Calculated properties

A vanadium atom occupying a boron lattice site in cubic boron nitride (charge 0, spin 1, about Td symmetry, nucleus: N with 3 B at 1.52 Å and 1 V at 1.83 Å, 1.83 Å from the atom with the most spin, mean of 4 alike) was studied in r²SCAN on HSE06 geometries, where its ¹⁴N NQCC equals -2.14 MHz and its N↑ − N↓ in the atom's Voronoi cell equals 0.019 electrons.
Within r²SCAN on HSE06 geometries, Sc on Al's site next to interstitial H in wurtzite AlN (space group P63mc) (charge 0, spin 1/2, about Cs symmetry, nucleus: N with 3 Al at 1.87 to 1.88 Å, 1 Sc at 2.11 Å and 1 H at 2.15 Å, 2.15 Å from the atom with the most spin) (remark: this charge is never the stable one) is found to have a ¹⁴N NQCC of -0.72 MHz and a N↑ − N↓ in the atom's Voronoi cell of 0.067 electrons.